parallel-plate capacitor of wurtzite-type Al<sub>0.67</sub>Sc<sub>0.33</sub>N(0001) with both Al(111) plates grounded, 8 cation planes thick, ordered alloy with zigzag chains of the rarer cation, fcc Al strained to fit the film, abrupt single-domain model, with 1/3 O added for each outermost cation at its top interface, polarized away from the top interface, at the interface that the polarization points away from by r2SCAN+rVV10 (remark: not checked against measurements; an electrode reconstructed) -> number of contacts per unit area between film Sc and electrode Al atoms 7.2 per nm², d<sub>min</sub>(Sc_film–Al_electrode) 3.28 Å, mean interfacial bond length between film Sc and electrode Al 3.33 Å